Computed values

Q: What does r2SCAN give for Ni5AlP (P4/mmm)?
A: The volume is 11 Å^3/atom.

Q: What does r2SCAN+rVV10 give for C16H12Cl3NO3 (P-1)?
A: The volume is 11 Å^3/atom.

Task: estimate the r2SCAN+rVV10 result for CsRbSiTeSeS (C2/m).
Answer: volume 36 Å^3/atom

Task: estimate the r2SCAN result for BaIn3Ga (Cmcm).
Answer: volume 28 Å^3/atom